Computed values

- Ca₂Mg₂As₂O (I4/mmm, no. 139): DFT-HSE06 calculated band gap Eg 1.74 eV
- InAlS3 (P21/m): DFT-HSE06 calculated band gap Eg 2.79 eV
- C₁₃H₉IN₂O₂ (P1̄, no. 2): DFT-HSE06 calculated band gap Eg 2.76 eV
- Ca₅GeBi₂ (Pnma, no. 62): DFT-HSE06 calculated band gap Eg 0.58 eV
- K2MnRh2S6 (C2/m): DFT-HSE06 calculated band gap Eg 1.57 eV
- tungsten dinitride (Fd3̄m, no. 227): GW (G0W0@r2SCAN) calculated band gap Eg 1.45 eV
- TlVTeO6 (P312): DFT-HSE06 calculated band gap Eg 1.26 eV
- CsAlGeO₄ (Imm2, no. 44): DFT-HSE06 calculated band gap Eg 5.65 eV
- AgHgI2 (P-1): DFT-HSE06 calculated band gap Eg 2.37 eV
- Sr₂Au₇Bi (P4̄m2, no. 115): DFT-HSE06 calculated band gap Eg 0.00 eV
- AgCuF₆ (P312, no. 149): DFT-HSE06 calculated band gap Eg 2.26 eV
- Pd₄As (P4̄2₁c, no. 114): DFT-r2SCAN calculated band gap Eg 0.00 eV
- Ho5Ga3 (P4/ncc): DFT-r2SCAN (remark: 4f levels left out) calculated band gap Eg 0.00 eV
- CsPbI₂F (P4/mmm, no. 123): DFT-HSE06 calculated band gap Eg 2.20 eV
- MnZn₂H₅ (Imm2, no. 44): DFT-HSE06 calculated band gap Eg 2.55 eV
- PdGeTe3 (C2/m): DFT-HSE06 calculated band gap Eg 0.66 eV
- LiPbUCl₆ (P3̄1c, no. 163): DFT-HSE06 calculated band gap Eg 2.59 eV
- Tl₂AgGdI₆ (P3̄, no. 147): DFT-HSE06 calculated band gap Eg 3.16 eV
- Li₂SrBe₄O₆ (P4/ncc, no. 130): DFT-HSE06 calculated band gap Eg 7.25 eV
- C18H6Ag2N14 (P21/c): r2SCAN+rVV10 calculated band gap Eg 0.95 eV
- CsRbMoS₄ (P2₁/m, no. 11): DFT-HSE06 calculated band gap Eg 2.57 eV
- Rb₂MnI₅ (I4mm, no. 107): DFT-HSE06 calculated band gap Eg 0.41 eV
- Cs₄Rb₃AgF₈ (C2/m, no. 12): DFT-HSE06 calculated band gap Eg 5.12 eV
- NaInF₃ (C2/m, no. 12): DFT-HSE06 calculated band gap Eg 3.42 eV
- RbSrMnO₄ (P2₁2₁2₁, no. 19): r2SCAN+U calculated band gap Eg 2.00 eV
- NbTeSe (R3m, no. 160): DFT-HSE06 calculated band gap Eg 0.00 eV
- C₁₀H₁₆Cl₄CoN₆O₂ (C2/c, no. 15): r2SCAN+rVV10 calculated band gap Eg 2.09 eV
- C₁₈H₂₄F₁₂N₈NiP₂ (P1̄, no. 2): r2SCAN+rVV10 calculated band gap Eg 2.89 eV
- PtCu2Zn5 (I4/mmm): DFT-r2SCAN calculated band gap Eg 0.00 eV
- cesium dihydrogen phosphate (P2₁/c, no. 14): DFT-HSE06 calculated band gap Eg 7.07 eV
- titanium dioxide (Pnma, no. 62): DFT-HSE06 calculated band gap Eg 4.42 eV [experiment: TiO2 (phase not stated): band gap 3.2 eV (bulk)]
- Cs2TaBr2Cl4 (I4/mmm): DFT-HSE06 calculated band gap Eg 1.12 eV